Within PET-OMat-S (machine-learned potential), hexagonal YSiGe [P-6m2] (P-6m2 ordering, 33% unlike pairs) is found to have a ΔE vs. P6/mmm order of 3.824 meV per atom.
Within evGW@r2SCAN, 4H-carborundum [P63mc] is found to have a calculated lowest direct bandgap of 4.724 eV. As measured, SiC (cubic, F-43m) has a smallest direct gap of 6.0 eV (300 K).
Within r2SCAN+rVV10, triclinic C4H8N2O2Se [P-1] (remark: doubtful: the cell may not be fully relaxed) is found to have a CBM effective mass of 3.78 m0.
Within DFT-r2SCAN, orthorhombic magnesium gallium tin nitride (MgGa2SnN4) [Pmm2] (under uniaxial strain of -1.2% in the [010] direction) is found to have an atomic volume of 12.6 Å³ per atom.
A two-dimensional (2D) nanosheet of magnesium dichloride (biaxially strained in plane by +1%) was studied in DFT-PBEsol, where its lowest Γ-point phonon frequency excluding acoustic modes (imaginary reported as negative) equals 153.8 cm-1.
HfPt2 [I4/mmm] was studied in DFT-HSE06, where its near-Fermi-level density of states (DOS, window half-width ≈ 0.2 eV) equals 0.417 states/eV per atom and its average Fermi velocity equals 5.401 10⁵ m/s.
Within MN12-SX, rhombohedral Mg2HfGeO6 [R3] (under uniaxial strain of +2.4% in the [0001] direction) is found to have a calculated Eg of 5.73 eV.
Within r2SCAN+rVV10, monoclinic molybdenum arsenide (Mo2As3) [C2/m] (under uniaxial strain of +2% in the [001] direction) is found to have an atomic volume of 17.4 Å³ per atom.
rhombohedral perovskite potassium niobium oxide (under +0.75% shear between [11-20] and [1-100]) was studied in DFT-r2SCAN, where its elastic strain energy equals 0.171 meV per atom and its τ equals 0.549 GPa.
Within r2SCAN+D3(BJ), C4H21NO6 [P21/m] (at 0.5 GPa) (remark: doubtful: two programs disagree under rVV10) is found to have a reciprocal of the direction-averaged inverse hole effective mass of 4.487 m0.
Within v2-sregTM, SrAg2Pt [Cmcm] is found to have a near-Fermi-level density of states (DOS, window half-width ≈ 0.2 eV) of 0.332 states/eV per atom.
Within DFT-PBEsol, tetragonal intermetallic Ca5PdCd4 [P4/mmm] (remark: doubtful: the k-mesh, or the interpolation on it, may be too coarse) is found to have a near-Fermi-level density of states (DOS, window half-width ≈ 0.2 eV) of 0.684 states/eV per atom.
cubic strontium scandium silver oxide (Sr2ScAgO6) [Fm-3m] was studied in DFT-r2SCAN (remark: doubtful), where its reciprocal of the direction-averaged inverse hole effective mass equals 1.270 m0.
monoclinic intermetallic Fe3CoMn2 [C2/m] ((001) in-plane biaxial strain of +1.6%, no out-of-plane cell relaxation) was studied in CHGNet 0.3.0 (machine-learned potential), where its elastic strain energy equals 4.573 meV per atom and its average in-plane normal stress (+ tensile, − compressive) equals 4.285 GPa.
IrAlO4 [I41md] (-2% uniaxial strain along [110]) was studied in MACE-MPA-0 (machine-learned potential), where its atomic volume equals 10.0 Å³ per atom.
Within r2SCAN+D3(BJ), monoclinic strontium bismuth oxide (SrBi2O4) [C2/m] (-2% isotropic strain within the (100) plane) is found to have an elastic strain energy of 4.666 meV per atom and an average in-plane normal stress (+ tensile, − compressive) of -1.881 GPa.
Within DFT-r2SCAN, InAlSbAs [P3m1] is found to have a CBM effective mass of 0.05 m0.
Within DFT-HSE06, Ni2In-type strontium dihydride is found to have a unit-cell parameter a of 4.106 Å, a c-axis length of 5.706 Å, a mass density of 3.573 g/cc and a mean nearest-neighbour distance of 2.503 Å. Experiment gives SrH2 (distorted PbCl2 type, Pnma) a density of 3.27 g/cm³.
tetragonal EuCuSF [P4/nmm] was studied in ωB97X, where its magnetization M equals 1.75 μ_B/atom.
monoclinic palladium gallium fluoride (PdGa2F8) [C2/m] was studied in r2SCAN+rVV10 (remark: doubtful), where its CBM effective mass equals 4.91 m0.
tetragonal intermetallic V5Pd [P4/mmm] was studied in WC, where its near-Fermi-level density of states (DOS, window half-width ≈ 0.2 eV) equals 1.122 states/eV per atom.
C6H4BrNO3 [P21/c] (at 2 GPa) was studied in HSE06+D3, where its calculated lowest direct bandgap equals 2.208 eV and its reciprocal of the direction-averaged inverse hole effective mass equals 1.236 m0.
Within MACE-MPA-0 (machine-learned potential), tetragonal mercury cadmium telluride (HgCd6Te7) [I-4m2] is found to have a B0 of 34 GPa.
tetragonal sodium calcium iridium hydride (NaCaIrH6) [P4/nmm] (+0.8% isotropic strain within the (001) plane) was studied in DFT-PBEsol, where its calculated lowest direct bandgap equals 3.296 eV.
Within HSE12s, orthorhombic intermetallic Fe3CoPtNi7 [Pmmm] (remark: doubtful: the cell isn't fully relaxed) is found to have an atomic volume of 12.9 Å³ per atom.
trigonal chromium thiochloride [P3m1] (external pressure of 6 GPa) was studied in DFT (LDA), where its maximum site-projected spin moment equals 2.648 μB, its MAE (positive for easy axis) equals 0.021 meV per atom, its Ku equals 0.211 MJ/m³ and its orbital contribution to the magnetic moment of the most magnetic element equals -0.019 μB.
Within DFT-HSE06, tetragonal intermetallic Rh8Cu [I4/mmm] (cell parameters taken from Co8Cu) (remark: doubtful: it relaxed to a cell whose proportions differ from the given one's by over 8%) is found to have a calculated Eg of 0.00 eV.
Within DFT-PBEsol, orthorhombic intermetallic CaRuIn [Pnma] is found to have a θD from elastic constants of 240.9 K.
rhombohedral Si2HfVN4 [R3m] was studied in DFT-PBEsol, where its near-Fermi-level density of states (DOS, window half-width ≈ 0.2 eV) equals 0.433 states/eV per atom, its spin polarization around the Fermi energy equals 27.14 % and its maximum site-projected spin moment equals 0.451 μB.
tetragonal intermetallic U2Fe2Ga [P4/mbm] was studied in DFT-PBEsol (remark: without LO-TO splitting), where its highest Γ-point phonon frequency equals 205 cm-1.
Within WC, AlMn [P4/mmm] (+1.2% biaxial strain in the (001) plane) (remark: not the ground state) is found to have a magnetization M of 0.00 μ_B/atom.
rhombohedral lead hafnium oxide [R3c] was studied in DFT-HSE06, where its threshold energy for strong absorption (10 per micrometer) equals 4.447 eV, its reflectivity at 589 nm equals 16.70 %, its refractive index at 589 nm equals 2.382, its extinction coefficient κ (λ = 589 nm) equals 0.000, its refractive index at 193 nm equals 3.127 and its extinction coefficient κ (λ = 193 nm) equals 1.752.